Crystal; Symmetry; Theory; Lowest optical phonon at the zone centre (negative if imaginary) [cm⁻¹]
K2ZnSnSeTe3; Cm; DFT (r2SCAN); 48.68